We ran LDA on InB6N7 in Fmm2 and found that its hole effective mass mh* harmonically averaged over directions is 1.164 m_e.